## intermediate complex in the ligand exchange AlF$_3$ + AlH(CH$_3$)$_2$ → AlHF$_2$ + Al(CH$_3$)$_2$F in the gas phase, S = 0, new bonds formed and old bonds not yet broken
ωB97M-V//ωB97X-D3(BJ) results
remark: not checked against measurements
enthalpy at 298 K relative to the separated reactants: -173.1 kJ/mol

## the reactant complex of the gas-phase ligand exchange Pt(CH3)3Cp + BH3 → PtH(CH3)2Cp + BH2CH3, singlet
PBE0-D3(BJ)//ωB97X-D3(BJ) results
remark: not checked against measurements
enthalpy at 298 K relative to the separated reactants: -63.1 kJ/mol

## the reactant complex of the gas-phase protolysis Ir(C2H4)2Cp + HCl → Ir(C2H4)2Cl + CpH, singlet
ωB97M-V//ωB97X-D3(BJ) results
remark: not checked against measurements
enthalpy at 298 K relative to the separated reactants: -31.0 kJ/mol

## entrance-channel complex of the gas-phase MoOF$_4$ + AlH$_3$ → MoH(O)F$_3$ + AlH$_2$F exchange reaction, spin-zero state
r²SCAN-D4//ωB97X-D3(BJ) results
remark: not checked against measurements
enthalpy at 298 K relative to the separated reactants: -72.6 kJ/mol

## reactant complex of the gas-phase reaction Zr(N(CH3)2)4 + cyclo[NHSiH2NHSiH2] → Zr(cyclo[NSiH2NHSiH2])(N(CH3)2)3 + HN(CH3)2, singlet; second reactant: a molecular model of a silazane ring of two Si; surface modeled: silicon nitride
PW6B95-D3(BJ)//ωB97X-D3(BJ) results
remark: not checked against measurements; a structure keeps a stray imaginary mode
enthalpy at 298 K relative to the separated reactants: -85.6 kJ/mol

## the reactant complex of the gas-phase protolysis SiBr4 + N2H4 → SiBr3NHNH2 + HBr, singlet
PBE0-D3(BJ)//ωB97X-D3(BJ) results
remark: not checked against measurements
enthalpy at 298 K relative to the separated reactants: -34.3 kJ/mol

## complex of SiF$_3$CH$_2$CH$_3$ with Zn(C$_2$H$_5$)F formed when SiF$_4$ and Zn(C$_2$H$_5$)$_2$ exchange ligands in the gas phase, spin-zero state
ωB97M-V//ωB97X-D3(BJ) results
remark: not checked against measurements
enthalpy at 298 K relative to the separated reactants: -21.0 kJ/mol

## the reactant complex of the gas-phase silylation AlCl3 + SiH2Cl2 → Al(SiHCl2)Cl2 + HCl, singlet
r²SCAN-D4//ωB97X-D3(BJ) results
remark: not checked against measurements
enthalpy at 298 K relative to the separated reactants: -41.8 kJ/mol